First-principles data

1. orthorhombic bismuth(III) selenide in #62: phonons at Γ and the response to a field (r2SCAN+rVV10) static relative permittivity supplied to AMSET 67.3, ħω_po 18 meV
2. Zn2OSe in #122: phonons at Γ and the response to a field (r2SCAN) static relative permittivity supplied to AMSET 11.1, ħω_po 46 meV
3. Bi4CdSe7 in #11, temperature: 900, bands: hse06, carriers: electrons, doping: 19: phonons at Γ and the response to a field (r2SCAN+rVV10) static relative permittivity supplied to AMSET 78.2, ħω_po 17 meV
4. AuGaTeS in #9, temperature: 600, carriers: electrons, doping: 19: phonons at Γ and the response to a field (r2SCAN+rVV10) static relative permittivity supplied to AMSET 10.8, ħω_po 27 meV
5. Cd5TeS4 in #82, temperature: 600, bands: hse06, carriers: electrons, doping: 19: phonons at Γ and the response to a field (r2SCAN+rVV10) static relative permittivity supplied to AMSET 9.5, ħω_po 32 meV
6. chalcopyrite magnesium silicon phosphide: phonons at Γ and the response to a field (r2SCAN) static relative permittivity supplied to AMSET 10.1, ħω_po 55 meV
7. Hg2ZnTe2S in Cmc21: phonons at Γ and the response to a field (r2SCAN+rVV10) static relative permittivity supplied to AMSET 16.8, ħω_po 17 meV
8. Ba9Nb2O(CN2)N8 in #2: phonons at Γ and the response to a field (r2SCAN) static relative permittivity supplied to AMSET 22.5, ħω_po 36 meV
9. LiNbO3-type zinc metatitanate: phonons at Γ and the response to a field (r2SCAN+U) static relative permittivity supplied to AMSET 34.5, ħω_po 73 meV
10. MgBeSi2As4 in #82: phonons at Γ and the response to a field (r2SCAN) static relative permittivity supplied to AMSET 11.1, ħω_po 49 meV
11. OsSbTe in #14: phonons at Γ and the response to a field (r2SCAN+rVV10) static relative permittivity supplied to AMSET 26.1, ħω_po 27 meV
12. AgZnGaS3 in #8: phonons at Γ and the response to a field (r2SCAN) static relative permittivity supplied to AMSET 9.0, ħω_po 38 meV
13. Ba3Rh(CN)3 in P63/m: phonons at Γ and the response to a field (r2SCAN) static relative permittivity supplied to AMSET 13.7, ħω_po 29 meV
14. MgZn4S5 in #156: phonons at Γ and the response to a field (r2SCAN+rVV10) static relative permittivity supplied to AMSET 7.9, ħω_po 44 meV
15. zinc-blende InP in F-43m: phonons at Γ and the response to a field (r2SCAN) static relative permittivity supplied to AMSET 12.7, ħω_po 42 meV
16. Cd2GeSiP4 in I-4, temperature: 900, bands: hse06, carriers: holes, doping: 19: phonons at Γ and the response to a field (r2SCAN) static relative permittivity supplied to AMSET 12.7, ħω_po 38 meV
17. Cu2ZnSiTe4 in I-4: phonons at Γ and the response to a field (r2SCAN+rVV10) static relative permittivity supplied to AMSET 12.4, ħω_po 25 meV
18. Tl2P2S6 in #71, temperature: 600, carriers: holes, doping: 19: phonons at Γ and the response to a field (r2SCAN+rVV10) static relative permittivity supplied to AMSET 16.8, ħω_po 12 meV
19. Sr5Sn2P6 in Pbam: phonons at Γ and the response to a field (r2SCAN+rVV10) static relative permittivity supplied to AMSET 15.6, ħω_po 30 meV
20. KAgZrTe3 in #11: phonons at Γ and the response to a field (r2SCAN+rVV10) static relative permittivity supplied to AMSET 20.2, ħω_po 20 meV
21. NaBiTe2 in #166: phonons at Γ and the response to a field (r2SCAN+rVV10) static relative permittivity supplied to AMSET 42.0, ħω_po 18 meV
22. Al2BiP in #122: phonons at Γ and the response to a field (r2SCAN+rVV10) static relative permittivity supplied to AMSET 12.7, ħω_po 46 meV
23. Bi3ScSe6 in P21/m: phonons at Γ and the response to a field (r2SCAN+rVV10) static relative permittivity supplied to AMSET 45.0, ħω_po 18 meV
24. InSbTe3 in #160: phonons at Γ and the response to a field (r2SCAN+rVV10) static relative permittivity supplied to AMSET 71.5, ħω_po 16 meV